1. zincite (zinc oxide), oxygen vacancy complexed with sodium at the zinc position, charge state +1, C1 symmetry, close to Cs: r²SCAN mean separation of the defect's sodium atom from 3 neighbouring oxygen atoms 2.176 Å, net integrated spin magnetization 0 Bohr magnetons